Computed values

At the r²SCAN+rVV10 level, KGe5As5P2 (space group P2_1/c, monoclinic) (remark: without LO-TO splitting) shows an ω_max(Γ) of 370 1/cm.

At the HSE06 level, NaN3 (space group R-3m) (remark: without LO-TO splitting) shows an ω_max(Γ) of 2232 1/cm.

According to r²SCAN, Al2GaNa3F12 (space group C2, monoclinic) (remark: without LO-TO splitting) has an ω_max(Γ) of 697 1/cm.

According to r²SCAN+rVV10, Au3K3P2 (space group R-3m, rhombohedral) (remark: without LO-TO splitting) has an ω_max(Γ) of 348 1/cm.